Simulation summary

Compound & Space group & System & Functional & Remark & Result \\
\hline
clean Ge(100)-p(2×2) with buckled dimers & - & C atom (in CH3; bonded to 3 H, and to Ge of the surface) of reacted Pt(MeCp)Me3 (split into C8H13Pt (on Ge) and CH3 (on Ge)), coverage 0.78 × 10¹⁴ cm⁻² & HSE06 ΔSCF on r2SCAN+rVV10 geometries & not checked against measurements; other products may be lower & core-level C 1s binding-energy shift (relative to C bonded to 3 H and Pt in gaseous Pt(MeCp)Me3) -0.90 eV \\
NH2- and NH-covered beta-phase Si3N4(0001) (6.0 and 6.0 per nm², respectively) & - & C atom (in a molecule with no bond to the surface; bonded to 3 H and C; one of 3 alike) of intact adsorbed (3-aminopropyl)triethoxysilane, coverage 0.67 × 10¹⁴ cm⁻² & r2SCAN ΔSCF on r2SCAN+rVV10 geometries & not checked against measurements & core-level C 1s binding-energy shift (relative to C bonded to 3 H and C in gaseous APTES) -0.83 eV; initial-state part of the C 1s shift (relative to C bonded to 3 H and C in gaseous APTES) 0.05 eV; final-state (screening) part of the C 1s shift (relative to C bonded to 3 H and C in gaseous APTES) -0.88 eV \\
SiO2 on the polar faces of 4H-SiC & - & C atom (bonded to 1 Cl at 1.77 Å and 3 Si at 1.87 to 1.88 Å; bonded to the added Cl; 1.0 Å into the 4H-SiC from the interface at the C face (000-1) of 4H-SiC) at a C dangling bond (backed by three Si) with added Cl (charge 0; 0.1 Å into the 4H-SiC from the interface at the C face (000-1) of 4H-SiC) in a stack & PBEsol ΔSCF on HSE06 geometries & atoms' shifts narrowly missed their lab check; one small model of the interface & core-level C 1s binding-energy shift (relative to the mean line inside the 4H-SiC without the defect) 1.36 eV; initial-state part of the C 1s shift (relative to the mean line inside the 4H-SiC without the defect) 1.12 eV; final-state (screening) part of the C 1s shift (relative to the mean line inside the 4H-SiC without the defect) 0.24 eV \\
bare monoclinic-phase HfO2 (001) substrate & - & C atom (bonded to 2 H, C and Ga, and to Hf of the surface) of intact adsorbed GaEt3, coverage 0.95 × 10¹⁴ cm⁻² & r2SCAN ΔSCF on r2SCAN+rVV10 geometries & not checked against measurements; the surface is metastable, as it has a lower form & core-level C 1s binding-energy shift (relative to C bonded to 2 H, C and Ga in gaseous GaEt3) -0.21 eV; initial-state part of the C 1s shift (relative to C bonded to 2 H, C and Ga in gaseous GaEt3) 1.24 eV; final-state (screening) part of the C 1s shift (relative to C bonded to 2 H, C and Ga in gaseous GaEt3) -1.45 eV \\
α-cristobalite SiO2 (101) with silanol number αOH = 4.9 nm⁻² (single silanols) & - & C atom (in C9H23HfN2O; bonded to 3 H and C; one of 4 alike) of the adsorbed product of the step O-Hf(NEtMe)3* + iPrOH → O-Hf(NEtMe)2(OiPr)* + HNEtMe (earlier: Hf(NEtMe)4 binds at O-H and loses NEtMe as HNEtMe), coverage 0.61 × 10¹⁴ cm⁻² & PBEsol ΔSCF on r2SCAN+rVV10 geometries & not checked against measurements; the product may have lower forms & core-level C 1s binding-energy shift (relative to C bonded to 3 H and C in gaseous iPrOH, a mean over 2 such atoms) -0.81 eV \\
H-covered Si(100)-p(2×1) with all dimers doubly occupied (one H per dimer Si) & - & C atom (in C5HCuF6O2; bonded to O and 2 C; one of 2 alike) of the adsorbed product of the step Si-H* + Cu(hfac)2 → Si-Cu(hfac)* + Hhfac, coverage 0.85 × 10¹⁴ cm⁻² & PBEsol ΔSCF on r2SCAN+rVV10 geometries & not checked against measurements; the product may have lower forms; less sure, as electrons probably drifted into a level that the hole pulls down & core-level C 1s binding-energy shift (relative to C bonded to 4 H in gaseous CH4) 0.83 eV \\
baddeleyite (zirconium oxide) & - & carbon–nitrogen complex (C_O–N_O), charge +3, on the O site with 3 Zr at 2.05 to 2.16 Å, atom: C with 1 N at 1.18 Å and 2 Zr at 2.45 to 2.49 Å, part of the defect & HSE06 ΔSCF on r2SCAN geometries & such values missed their lab check & core-level C 1s binding-energy shift (relative to interstitial C at charge +4) -5.06 eV \\
hydroxylated hexagonal La2O3(0001), with 10.0 OH per nm² & - & C atom (bonded to 3 H and C; one of 2 alike) of intact adsorbed iPrOH, coverage 0.83 per nm² & HSE06 ΔSCF on r2SCAN+rVV10 geometries & not checked against measurements; one of several forms of this termination; the surface is metastable, as it has a lower form; a little less sure, as it converged slowly & core-level C 1s binding-energy shift (relative to C bonded to 3 H and C in gaseous iPrOH, a mean over 2 such atoms) -1.45 eV \\
amorphous Al2O3 with 7.2 OH per nm² & - & C atom (bonded to 3 H and Si; one of 3 alike) of intact adsorbed SiMe3(OH), coverage 0.90 per nm² & HSE06 ΔSCF on r2SCAN+rVV10 geometries & not checked against measurements; one small patch, and a learned potential made the glass; the surface is metastable, as it has a lower form & core-level C 1s binding-energy shift (relative to C bonded to 3 H and Si in gaseous SiMe3(OH)) 0.28 eV \\
Si0.5Ge0.5(100), with OH on each dimer's Si and H on its Ge, on alternate sides of the row & - & C atom (in C2H6Al; bonded to 3 H and Al; one of 2 alike) of the adsorbed product of the step O-H* + AlMe3 → O-AlMe2* + CH4, coverage 0.82 per nm² & HSE06 ΔSCF on r2SCAN+rVV10 geometries & not checked against measurements; one random arrangement of the alloy; the product may have lower forms & core-level C 1s binding-energy shift (relative to C bonded to 3 H and Al in gaseous AlMe3) -0.83 eV \\
bare Co(0001) & - & C atom (bonded to 3 H and C; one of 2 alike) of intact adsorbed iPrOH, coverage 1.19 per nm² & r2SCAN ΔSCF on r2SCAN+rVV10 geometries & not checked against measurements; the hole is probably overscreened in this small cell & core-level C 1s binding-energy shift (relative to C bonded to 3 H and C in gaseous iPrOH, a mean over 2 such atoms, after adding the adsorbate-free surface's work function) -0.83 eV; final-state (screening) part of the C 1s shift (relative to C bonded to 3 H and C in gaseous iPrOH, a mean over 2 such atoms, after adding the adsorbate-free surface's work function) -2.01 eV \\
clean (10-10)-oriented AlN surface & - & C atom (bonded to 2 F and 2 C; one of 4 alike) of intact adsorbed octafluorocyclobutane, coverage 1.08 × 10¹⁴ cm⁻² & r2SCAN ΔSCF on r2SCAN+rVV10 geometries & not checked against measurements; less sure, as electrons probably drifted into a level that the hole pulls down & core-level C 1s binding-energy shift (relative to C bonded to 2 F and 2 C in gaseous C4F8) -0.70 eV; final-state (screening) part of the C 1s shift (relative to C bonded to 2 F and 2 C in gaseous C4F8) -1.33 eV \\
zinc-blende GaAs & F-43m & C on As's site next to Te on As's site, charge 0, atom: C with 4 Ga at 2.02 to 2.05 Å, part of the defect & HSE06 ΔSCF on r2SCAN geometries & such values missed their lab check; one k-point can split like atoms by about 0.3 eV & core-level C 1s binding-energy shift (relative to C on As's site at charge -1) 0.28 eV \\
clean (110)-oriented In0.5Ga0.5As surface & - & C atom (bonded to 2 O and C) of intact adsorbed acetic acid, coverage 0.69 × 10¹⁴ cm⁻² & r2SCAN ΔSCF on r2SCAN+rVV10 geometries & not checked against measurements; the alloy is an ordered stand-in; less sure, as electrons probably drifted into a level that the hole pulls down & core-level C 1s binding-energy shift (relative to C bonded to 2 O and C in gaseous AcOH) -1.76 eV; final-state (screening) part of the C 1s shift (relative to C bonded to 2 O and C in gaseous AcOH) -3.39 eV \\
bare Cu(111) & - & C atom (in C8H13Pt; bonded to H, 2 C and Pt; one of 4 alike) of the adsorbed product of the step Pt(MeCp)Me3 → Pt(MeCp)Me2* + Me*, coverage 1.14 per nm² & PBEsol ΔSCF on r2SCAN+rVV10 geometries & not checked against measurements; the product may have lower forms; the hole is probably overscreened in this small cell; a charge-transfer final state, so the main line may lie higher & core-level C 1s binding-energy shift (relative to C bonded to H, 2 C and Pt in gaseous Pt(MeCp)Me3, C-C 1.43 Å, C-Pt 2.33 Å, after adding the adsorbate-free surface's work function) -0.63 eV \\
clean Rh(111) & - & C atom (in C2H5N; bonded to 3 H and N) of the adsorbed product of the step NMe2* → MeN=CH2* + H* (earlier: NMe2 is adsorbed alone), coverage 1.01 × 10¹⁴ cm⁻² & RPBE ΔSCF on r2SCAN+rVV10 geometries & not checked against measurements; the product may have lower forms & core-level C 1s binding-energy shift (relative to C bonded to 3 H and N in gaseous HNMe2, after adding the adsorbate-free surface's work function) -1.37 eV \\